First-principles data

Within optB88-vdW//r2SCAN+rVV10, the reaction Ru(tmm)(CO)3 → Ru(tmm)(CO)2* + CO (Ru(tmm)(CO)3 = tricarbonyl(trimethylenemethane)ruthenium) at a full inhibitor layer of 2,2,6,6-tetramethyl-3,5-heptanedione (enol) (bound by Hthd + OH* → C11H19O2* + H2O; 1.4 per nm²) on amorphous SiO$_2$ with 4.1 OH per 100 Å² of surface (1.45 nm² supercell) (remark: not checked against measurements; an unconfirmed saddle; one patch of a glass that a learned potential made; the reference layer relaxed to a lower form; the slab has a lower form) is found to have an energy of the transition state with respect to the separated reactants of 1.44 eV, an activation barrier relative to the adsorbed state of 2.19 eV and a ΔE$_{TS}$, inhibited minus uninhibited surface, each at its best site of 0.73 eV.
The reaction [C5H7O2]* + MoO2Br2 → Br* + [C5H7O2]MoO2Br at a full inhibitor layer of acetylacetone (enol) (bound by Hacac + NH2* → C5H7O2* + NH3; 3.4 per nm²), less one molecule per cell, on amorphous Si$_3$N$_4$ surface with 4.3 NH$_2$ nm⁻² and 4.3 NH nm⁻² (1.16 nm² supercell) was studied in optB88-vdW//r2SCAN+rVV10 (remark: not checked against measurements; its edge-sharing tetrahedra may be unusually reactive; one patch of a glass that a learned potential made; the slab has a lower form), where its energy of the transition state with respect to the separated reactants equals 1.63 eV, its activation barrier relative to the adsorbed state equals 2.67 eV, its energy of the adsorbed products relative to the separated reactants equals 0.17 eV and its reaction energy between isolated reactants and isolated products equals 0.30 eV.
The reaction O-H* + Hf(MeCp)2Me2 → O-Hf(MeCp)2Me* + CH4 (Hf(MeCp)2Me2 = dimethylbis(methylcyclopentadienyl)hafnium) on amorphous Al2O3 with 7.2 OH per nm² (2.22 nm² cell) was studied in optB88-vdW//r2SCAN+rVV10 (remark: r2SCAN+rVV10 missed its lab check on barriers; one patch of a glass that a learned potential made; the slab has a lower form), where its energy of the transition state with respect to the separated reactants equals -0.92 eV.
Within r2SCAN+rVV10, the reaction [C6H15O3Si]* + HfCl4 → Cl* + [C6H15O3Si]HfCl3* at a full inhibitor layer of trimethoxy(propyl)silane (bound by Si(nPr)(OMe)3 → SiC6H15O3* + ½ H2; 1.9 per nm²) on clean Ru(0001) surface (1.57 nm² supercell) (remark: not checked against measurements; from a constrained structure, not a true saddle) is found to have an energy of the transition state with respect to the separated reactants of -0.60 eV and an activation barrier relative to the adsorbed state of 0.37 eV.
The reaction [C4H7O]* + HfCp(NMe2)3 → NMe2* + [C4H7O]Hf(C5H5)(NMe2)2* (HfCp(NMe2)3 = (cyclopentadienyl)tris(dimethylamido)hafnium) at a full inhibitor layer of butanal (bound by butanal → C4H7O* + ½ H2; 4.0 per nm²) on bare W(110) (1.48 nm² cell) was studied in r2SCAN+rVV10 (remark: not checked against measurements; from a constrained structure, not a true saddle), where its energy of the transition state with respect to the separated reactants equals 3.73 eV and its activation barrier relative to the adsorbed state equals 4.43 eV.